First-principles data

crystal & space group & system & method & remark & result \\
\hline
Cr$_4$AsP & P4/nmm, #129 & (2,2) superlattice & PET-OMat-S (machine-learned potential) & not the ground state & shear modulus (Hill average) 61.93 GPa; Young's modulus (Hill average) 161.3 GPa; Poisson's ratio (Hill average) 0.302; longitudinal speed of sound in a polycrystal 6.070 km/s; transverse speed of sound in a polycrystal 3.233 km/s; elastic Debye temperature 439.4 K \\
Al$_2$Zr$_6$BC & R-3m, #166 & (2,2) superlattice & PET-OMat-S (machine-learned potential) & - & shear modulus (Hill average) 78.95 GPa; Young's modulus (Hill average) 195.3 GPa; Poisson's ratio (Hill average) 0.237; longitudinal speed of sound in a polycrystal 6.492 km/s; transverse speed of sound in a polycrystal 3.811 km/s; elastic Debye temperature 470.8 K \\
Ni6CuAu & P2/c & 2 + 2 superlattice & EAM (force field) & - & shear modulus (Hill average) 63.92 GPa; Young's modulus (Hill average) 168.9 GPa; Poisson's ratio (Hill average) 0.321; longitudinal speed of sound in a polycrystal 4.723 km/s; transverse speed of sound in a polycrystal 2.425 km/s; elastic Debye temperature 356.2 K \\
zinc blende SiGe & - & - & WC & - & shear modulus (Hill average) 56.36 GPa; Young's modulus (Hill average) 137.5 GPa; elastic constant C11 137.9 GPa; elastic constant C12 53.80 GPa; elastic constant C44 68.56 GPa; Poisson's ratio (Hill average) 0.220 \\